First-principles data

With r2SCAN, we obtain for CsMgH3 (R-3m) a net spin moment of 0.00 Bohr magnetons per atom.
Calculations on niobium dioxyfluoride (Pma2) with r2SCAN+D4 yield a net spin moment of 0.00 Bohr magnetons per atom.
Calculations on TlOBr (Pmmn) with r2SCAN+rVV10 yield a net spin moment of 0.00 Bohr magnetons per atom.
Calculations on Rh2SiTe2 (P-3m1) with r2SCAN yield a net spin moment of 0.00 Bohr magnetons per atom.
Calculations on TlZnCl3 (P212121) with r2SCAN+rVV10 yield a net spin moment of 0.00 Bohr magnetons per atom.
Calculations on the Y-Sc-Ni compound YScNi (P4/mbm) with r2SCAN (remark: the magnetic order is undecided) yield a net spin moment of 0.28 Bohr magnetons per atom.
Calculations on Ba2ZrS4 (I4/mmm) with r2SCAN yield a net spin moment of 0.00 Bohr magnetons per atom.
With r2SCAN+rVV10, we obtain for lanthanum tungsten nitride (Pna21) a net spin moment of 0.00 Bohr magnetons per atom.